Computed values

Q: What does ωB97M-V//r2SCAN+rVV10 give for H2S on the α-cristobalite SiO2(101) facet with 4.9 Cl atoms per nm² (coverage 0.61 per nm², intact) (remark: not checked against measurements)?
A: The adsorbate binding energy Eb (more negative = stronger binding) is -0.24 eV.